With LDA, we obtain for GaIn2Te2Se (space group P3m1, no. 156) an average DOS within approximately ±0.2 eV of the Fermi level of 0.393 states/eV per atom. With RPBE, we obtain for MoWTa2C4 (space group Amm2, no. 38) (biaxially strained by +3% in the (010) plane) an average DOS within approximately ±0.2 eV of the Fermi level of 0.629 states/eV per atom.